Computed values

PBE+U gives TlPVO₄ (C2/c) a magnetic moment of 0.0 Bohr magnetons per atom.

r²SCAN predicts that K₆Fe₂O₅ (Cm) ([001] axis strained uniaxially by +1.6%) has a magnetic moment of 0.0 Bohr magnetons per atom.

r²SCAN gives ZrVSi (P6̄2m) a magnetic moment of 0.5 Bohr magnetons per atom.

WC gives NpCo2Si2 (I4/mmm) (remark: not the ground state) a magnetic moment of 0.8 Bohr magnetons per atom.